Simulation summary

Compound & Symmetry & Case & Method & Remark & Result & lab value \\
\hline
ordered Hg0.5Zn0.5Se & Cm, No. 8 & under 4 GPa pressure & HSE06 hybrid DFT & - & calculated minimum direct band gap 1.088 eV & - \\
Pb2FeNbO6 (lead iron niobium oxide) & P4/mmm, No. 123 & - & mBEEF & - & magnetic moment 0.49 μB/atom & - \\
Sc2Si (scandium silicide) & P4/nmm, No. 129 & - & r2SCAN meta-GGA & - & volume per atom 20.3 Å3/atom & - \\
orthorhombic Bi2SiO5 & Cmc21, No. 36 & - & r2SCAN meta-GGA & - & formation enthalpy -1.98 eV atom⁻¹ & - \\
SnSbAs2 & Cm, No. 8 & - & PET-OMAD-S (machine-learned potential) & - & shear modulus (VRH average) 19.56 GPa; Hill Young's modulus E_H 52.18 GPa; isotropic Poisson ratio (VRH) 0.334; longitudinal sound speed in the polycrystalline material 3.426 km s⁻¹; transverse elastic wave velocity in the polycrystal 1.712 km s⁻¹; elastic Debye temperature θ_D 197.4 K & - \\
IrSb3 & Im-3 & -0.8% biaxial strain in the (111) plane & HSE06 hybrid DFT & - & calculated band-gap energy 0.73 eV & - \\
K2AlTlTe4 (potassium aluminum thallium telluride) & I-42m, No. 121 & - & DFT (PBEsol) & - & lowest zone-centre optic mode frequency (negative when imaginary) 38.99 cm-1 & - \\
RbLiZnS2 (rubidium lithium zinc sulfide) & C2/c, No. 15 & - & mBEEF & - & volume per atom 22.6 Å3/atom & - \\
ordered AlP0.5Sb0.5 & Pmc21, No. 26 & - & DFT-LDA & - & volume per atom 23.8 Å3/atom & - \\
MgCuInSn & P3m1 & - & DFT-LDA & doubtful & ⟨v_F⟩ 9.281 10⁵ m/s & - \\
HfGeO4 & I41/amd, No. 141 & - & r2SCAN meta-GGA & - & average electron effective mass 0.47 m0 & - \\
ordered AlSI0.5Br0.5 & Cm, No. 8 & [010]–[100] shear strain: +2.4% & HSE06+D3 & without LO-TO splitting & maximum zone-center phonon frequency (no LO-TO splitting) 500 cm-1 & - \\
Ba4Te3O & Pm-3m, No. 221 & - & HSE06 hybrid DFT & - & calculated minimum direct band gap 1.847 eV; directional harmonic mean hole mass ⟨1/m_h*⟩⁻¹ 1.234 m0; shear modulus (VRH average) 19.95 GPa; Hill Young's modulus E_H 49.88 GPa; single-crystal elastic constant C11 76.46 GPa; single-crystal elastic constant C12 11.69 GPa & - \\
WNbGe2 (tungsten niobium germanide) & P-6m2, No. 187 & - & DFT (PBEsol) & - & directionally averaged resistivity–mean free path product 11.74 10⁻¹⁶ Ω m²; in-plane ρ_0 × λ (⊥ c) 11.13 10⁻¹⁶ Ω m²; (ρλ)_c 13.20 10⁻¹⁶ Ω m²; isotropic Poisson ratio (VRH) 0.367 & - \\
ordered Au2Sn0.5Si0.5Bi2 & Pm, No. 6 & under biaxial strain of +1.5% in the (001) plane & OFR2 & - & calculated band-gap energy 0.00 eV & - \\
SrPbFeTaO6 & F-43m & - & vdW-DF & not the ground state & maximum spin magnetic moment on a single atom 4.041 μ_B & - \\
YTaN2O & Fmm2 & - & DFT (PBEsol) & - & lowest zone-centre optic mode frequency (negative when imaginary) -144.0 cm-1; mean clamped-ion dielectric constant 9.699; orientationally averaged refractive index in the long-wavelength limit 3.114 & - \\
ordered Sn0.75Ge0.25O2 & Cmmm, No. 65 & - & r²SCAN+D3(BJ) & - & calculated band-gap energy 1.82 eV & - \\
Nb-Mo-Ru compound Nb3MoRu2 & Cmmm, No. 65 & - & DFT (PBEsol) & - & lowest zone-centre optic mode frequency (negative when imaginary) 119.7 cm-1; electron-phonon coupling parameter 0.694; electronic mean free path ℓ at 300 K 5.451 nm & - \\
AgHTe & P21/m, No. 11 & - & optB88-vdW & - & shear modulus (VRH average) 12.84 GPa; Hill Young's modulus E_H 32.18 GPa; isotropic Poisson ratio (VRH) 0.253; longitudinal sound speed in the polycrystalline material 2.504 km s⁻¹; transverse elastic wave velocity in the polycrystal 1.440 km s⁻¹; elastic Debye temperature θ_D 172.2 K & - \\
Pt-Cu compound Pt2Cu3 & R-3m, No. 166 & under biaxial strain of -1.2% in the (0001) plane & HSE06 hybrid DFT & - & volume per atom 13.2 Å3/atom & - \\
Nb-Co-Rh compound Nb10CoRh & C2/m, No. 12 & - & HSE06 hybrid DFT & - & DOS within ~0.4 eV of E_F 0.685 states/eV per atom & - \\
Be4S3O & P-43m, No. 215 & - & HSE06 hybrid DFT & - & calculated band-gap energy 3.52 eV & - \\
Nb-Ru-Cu compound Nb3Ru4Cu & I4/mmm, No. 139 & - & HSE06 hybrid DFT & - & single-crystal elastic constant C33 406.0 GPa; single-crystal elastic constant C44 122.8 GPa; isotropic Poisson ratio (VRH) 0.291; longitudinal sound speed in the polycrystalline material 6.355 km s⁻¹; transverse elastic wave velocity in the polycrystal 3.450 km s⁻¹; elastic Debye temperature θ_D 466.1 K & - \\
Zn2InN (zinc indium nitride) & P63/mmc, No. 194 & - & r²SCAN+D3(BJ) & - & DOS within ~0.2 eV of E_F 0.351 states/eV per atom & - \\
HgAg2GeS4 & I-42m, No. 121 & under biaxial strain of -3% in the (001) plane & DFT-LDA & - & calculated band-gap energy 0.18 eV & - \\
Nb-Ta-W compound NbTaW & Imma, No. 74 & - & DFT (PBEsol) & - & DOS within ~0.2 eV of E_F 0.418 states/eV per atom; shear modulus (VRH average) 90.06 GPa; Hill Young's modulus E_H 238.5 GPa; isotropic Poisson ratio (VRH) 0.324; longitudinal sound speed in the polycrystalline material 4.934 km s⁻¹; transverse elastic wave velocity in the polycrystal 2.516 km s⁻¹ & NbTaW (bcc, Im-3m): Young's modulus 316.7 GPa (film, nanoindentation) \\
NbTiS3Te & P3m1 & - & r²SCAN+D3(BJ) & - & volume per atom 21.1 Å3/atom & - \\
NbRuAl & Cmcm & on the lattice of ZrRuAl & DFT (PBEsol) & - & electrical resistivity at 300 K 69.4 μΩ cm & - \\
AlCa2AsO6 & Fm-3m, No. 225 & - & DFT (PBEsol) & - & static dielectric constant κ 32.1 & - \\
Ba2AgCuSb2 (barium silver copper antimonide) & P-6m2, No. 187 & at the lattice parameters of Ba2AgCuAs2 & rev-vdW-DF2 & without LO-TO splitting & maximum zone-center phonon frequency (no LO-TO splitting) 218 cm-1 & - \\
Mn2N (manganese nitride) & P63/mmc, No. 194 & under biaxial strain of +1.2% in the (0001) plane & vdW-DF-cx & - & calculated band-gap energy 0.00 eV & - \\